## gaseous RuBr4⁻, quartet, anion of: ruthenium tetrabromide
B2GP-PLYP-D3(BJ)//ωB97X-D3(BJ) results
remark: a ground state's spin is unsure
ΔE(quartet → sextet) excluding zero-point energy: 0.01 eV
electronic energy of the doublet relative to the quartet: 0.24 eV

## gaseous ReO, name: rhenium monoxide
r²SCAN-D4//ωB97X-D3(BJ) results
remark: a ground state's spin is unsure; lacks the spin-orbit correction
ΔE(quartet → sextet) excluding zero-point energy: -0.15 eV

## gaseous CoO(OH)⁺, quartet, cation of: hydroxooxocobalt
PBE0-D3(BJ)//ωB97X-D3(BJ) results
remark: a ground state's spin is unsure
ΔE(quartet → sextet) excluding zero-point energy: 0.13 eV